Computed values

We ran r²SCAN molecular dynamics on the recoil ejection of SiCl from the surface of initially bare Si(100), with buckled dimers (p(2×2)), then modified (added Cl: 5.1 per nm²) (kick along the outward normal to the group SiCl as a whole, which has 3 Si-Si bonds to the surface and whose Si lies 1.94 Å below the highest atom, 1.18 nm² cell at 0 K, one trajectory after a recoil of 9.406 eV) and found that its Ek of SiCl normal to the surface (t = 117.52 fs) is 0.88 eV and its Ek of SiCl normal to the surface (t = 151.04 fs) is 0.69 eV.